Calculated properties

cubic boron arsenide, interstitial Al (Al_i) by HSE -> distance from the Al atom to its nearest neighbour, B (charge +2) 2.12 Å, distance from the Al atom to its nearest neighbour, B (charge 0) 2.09 Å